Simulation summary

compound  symmetry  functional  electronic permittivity  refractive index  birefringence  reflectance below the gap  electronic polarisability [Å³ per formula unit]
AgCuCrF₆ (silver copper chromium fluoride)  C2/c, #15  HSE06  2.44  1.56  0.074  0.048  9.52